DFT results

Q: What does r2SCAN with semicore states give for a Ga atom (bonded to 6 O at 1.95 to 2.15 Å) in amorphous indium-gallium oxide (1:5 In:Ga) (defect-free, quenched sample 8) (remark: such values missed their lab check; a learned potential made the glass)?
A: The nuclear quadrupole coupling constant C_Q of ⁷¹Ga is -8.4 MHz.

Task: estimate the DFT (r2SCAN) result for a Ga atom (bonded to 4 O; 3.87 Å from the defect) at an O vacancy with one H 2.1 Å away (charge -1; as H on metal; the missing O was bonded to 3 Ga; the metals nearest to the vacant site are Ga at 1.5 Å, Ga at 1.6 Å, Ga at 2.1 Å, Ga at 3.2 Å and Zn at 3.3 Å) in amorphous gallium-zinc oxide (5:1 Ga:Zn) (remark: such values missed their lab check; a learned potential made the glass; metals trap two of the electrons).
Answer: nuclear quadrupole coupling constant C_Q of ⁷¹Ga 20.9 MHz and η (EFG) 0.10

Task: estimate the DFT (r2SCAN) result for a Ga atom (with a share of the trapped electrons; neighbours O at 1.85, 1.88 and 1.97 Å; nearest metal Ga at 2.65 Å; 1.42 Å from the defect) at an O vacancy (charge 0; the missing O was bonded to 2 Ga and 1 Zn; nearest metals Ga at 1.4 Å, Ga at 1.5 Å, Zn at 2.1 Å, Zn at 3.1 Å and Ga at 3.1 Å) in amorphous gallium-zinc oxide (2:1 Ga:Zn) (remark: such values missed their lab check; a learned potential made the glass).
Answer: nuclear quadrupole coupling constant C_Q of ⁷¹Ga 21.5 MHz and η (EFG) 0.18

Task: estimate the HSE06 on r2SCAN geometries result for a Ga atom (bonded to 5 O; 3.93 Å from the defect) at interstitial H (charge -1; as a hydroxyl; nearest metals Ga at 2.5 Å, Ga at 2.5 Å, Ga at 2.7 Å, Ga at 3.2 Å and Ga at 3.2 Å) in Ga2O3 with an amorphous structure (remark: such values missed their lab check; a learned potential made the glass; metals trap two of the electrons).
Answer: nuclear quadrupole coupling constant C_Q of ⁷¹Ga 10.2 MHz

Q: What does LAK on r2SCAN geometries give for a Ga atom (neighbours O at 1.88, 1.89, 1.93 and 2.16 Å; H at 1.61 Å; nearest metal In at 2.99 Å; 1.61 Å from the defect) at an O vacancy holding two H (charge 0; as two H on metals; the missing O was bonded to 3 Ga; nearest metals Ga at 1.9 Å, Ga at 2.3 Å, Ga at 2.7 Å, Ga at 3.0 Å and Ga at 3.3 Å) in amorphous In-Ga oxide (In:Ga = 1:2) (remark: such values missed their lab check; a learned potential made the glass; includes a lasting rearrangement of the glass)?
A: The nuclear quadrupole coupling constant C_Q of ⁷¹Ga is -18.6 MHz and the η (EFG) is 0.55.